According to optB88-vdW//rev-vdW-DF2, the splitting of surface-bound CHOH into surface-bound COH and one hydrogen adatom on the silicon/titanium-terminated (131) face of C54 TiSi2 (a-axis shortest, c-axis longest) (remark: the same calculation in rev-vdW-DF2 missed its lab check) has an activation energy from the adsorbed reactant of 0.91 eV.

According to RPBE//rev-vdW-DF2, the CH3OH* → CH3O* + H* step on the (0001) facet of Ru precovered with 1.3 DMBD per nm² (1.59 nm² cell, dmbd: 2,3-dimethylbutadiene) has an activation energy from the adsorbed reactant of 0.76 eV and an activation barrier for the back reaction starting from separately adsorbed products of 1.28 eV.

According to r²SCAN+rVV10//rev-vdW-DF2, the reaction Ni(Me-amd)2* → Ni(CH3NC(CH3)NCH2)(Me-amd)* + H* on Al/Ni-terminated NiAl(110) precovered with 1.8 CH3CH(CH2)CH3 per nm² (1.64 nm² cell, Me-amd: N,N'-dimethylacetamidinate) (remark: the same calculation in rev-vdW-DF2 missed its lab check on clean surfaces' barriers) has an activation energy from the adsorbed reactant of 0.78 eV, a transition-state energy relative to the gas-phase reactant of -2.36 eV and a ΔE_a,app (covered − clean), with gas-phase reference states of 0.12 eV.

According to RPBE//rev-vdW-DF2, the reaction Zr(cyclo[C(CH2)CHCHCHCH])* → Zr* + cyclo[C(CH2)CHCHCHCH]* on Al-terminated D023-ZrAl3(110) (remark: a much lower path may exist) has an activation energy from the adsorbed reactant of 2.68 eV.

According to rev-vdW-DF2, the Cl-transfer step from adsorbed Al(CH3)3Cl to the Rh(100) surface, Al(CH3)3Cl* → Al(CH3)3* + Cl* (remark: this method missed its lab check; further bonds break past the saddle) has an activation energy from the adsorbed reactant of 0.33 eV.

At the rev-vdW-DF2 level, the surface reaction CH2CH* → CH2C* + H* over θ-CuAl2(101) (Al/Cu termination) (remark: this method missed its lab check; the surface itself rearranges) shows an activation energy from the adsorbed reactant of 1.57 eV.

At the optB88-vdW//rev-vdW-DF2 level, the reaction SiH3CH3* → CH3* + SiH3* on Ni-terminated δ-Ni2Si(100) (axes b < a < c) precovered with 5.7 Cl per nm² (1.05 nm² cell) (remark: the same calculation in rev-vdW-DF2 missed its lab check on clean surfaces' barriers; the layer rearranges into a higher form than its reference, and a lower one may exist; the barrier may be too low, as DFT didn't follow the whole path) shows an activation energy from the adsorbed reactant of 1.30 eV, an activation barrier for the back reaction starting from separately adsorbed products of 1.09 eV and a transition-state energy relative to the gas-phase reactant of -0.11 eV.

According to r²SCAN+rVV10//rev-vdW-DF2, the reaction Sc(N(CH3)2)3* → Sc(CH3NCH2)(N(CH3)2)2* + H* on Al/Sc-terminated Al3Sc(111) precovered with 10.3 Sc per nm² (2.03 nm² cell) (remark: the same calculation in rev-vdW-DF2 missed its lab check on clean surfaces' barriers; may include the slab's own magnetism; the program warned about an electronic state) has an activation energy from the adsorbed reactant of 0.55 eV, a transition-state energy relative to the gas-phase reactant of -4.43 eV and a ΔE_a,app (covered − clean), with gas-phase reference states of -2.28 eV.

At the RPBE//rev-vdW-DF2 level, the reaction MoHCp(CO)3* → MoH(CO)3* + (Cp)* on Mo(110) precovered with 9.1 CO per nm² (1.75 nm² cell) (remark: only an estimate, as no saddle converged) shows an activation energy from the adsorbed reactant of 4.25 eV and a transition-state energy relative to the gas-phase reactant of 3.66 eV.

At the r²SCAN+rVV10//rev-vdW-DF2 level, H2O2* → OOH* + H* on Ir(111) precovered with 7.8 Cl/nm² (1.03 nm² cell) (remark: the same calculation in rev-vdW-DF2 missed its lab check on clean surfaces' barriers; the layer rearranges into a higher form than its reference, and a lower one may exist; the search may have missed a lower arrangement of the layer; a reactant or product has no intact minimum) shows an activation energy from the adsorbed reactant of 1.10 eV, a transition-state energy relative to the gas-phase reactant of 0.30 eV and a ΔE_a,app (covered − clean), with gas-phase reference states of 0.52 eV.

At the optB88-vdW//rev-vdW-DF2 level, the reaction Ni(CH3CH(CH2)CH3)Cl* → Ni(CH3C(CH2)CH3)Cl* + H* on Al-terminated Ni2Al3(10-11) (remark: the same calculation in rev-vdW-DF2 missed its lab check; the barrier may be too low, as DFT didn't follow the whole path) shows an activation energy from the adsorbed reactant of 0.35 eV.

According to r²SCAN+rVV10//rev-vdW-DF2, the reaction Si2Cl6* → 2 SiCl3* on Si-terminated CoSi2(111) precovered with 2.7 (EtCp) per nm² (1.49 nm² cell) (remark: the same calculation in rev-vdW-DF2 missed its lab check on clean surfaces' barriers; only an estimate, as no saddle converged) has an activation energy from the adsorbed reactant of 3.22 eV and a transition-state energy relative to the gas-phase reactant of 2.76 eV.

At the r²SCAN+rVV10//rev-vdW-DF2 level, the dissociation of adsorbed CH3N(CH)CH3 into adsorbed CH3N(CH)CH2 and H on the Al/Ru-terminated RuAl(110) surface (remark: the same calculation in rev-vdW-DF2 missed its lab check; the slab's lower magnetic state isn't used) shows an activation energy from the adsorbed reactant of 0.69 eV.

According to r²SCAN+rVV10//rev-vdW-DF2, the reaction SiHOCH3* → SiOCH3* + H* on Si-terminated ZrSi2(021) (axes c < a < b) (remark: the same calculation in rev-vdW-DF2 missed its lab check; the barrier may be too low, as DFT didn't follow the whole path) has an activation energy from the adsorbed reactant of 0.27 eV.

According to rev-vdW-DF2, hydrogen transfer from CH3C(O)CHC(CH2)O* to the Sc/Si-terminated ScSi(010) surface (c < a < b axis convention) to give CH2C(O)CHC(CH2)O* and H* (remark: this method missed its lab check) has an activation energy from the adsorbed reactant of 0.77 eV.

According to rev-vdW-DF2, the decomposition of SiH2I2* to SiHI2* + H* over silicon-terminated tetragonal MoSi2(112) with preadsorbed iodine (5.6 atoms/nm²) (1.24 nm² cell) (remark: this method missed its lab check on clean surfaces' barriers; the surface itself rearranges; the barrier may be far too high, as the path may not begin at the reactant's lowest pose; the layer rearranges into a higher form than its reference, and a lower one may exist; the search may have missed a lower arrangement of the layer) has an activation energy from the adsorbed reactant of 1.46 eV.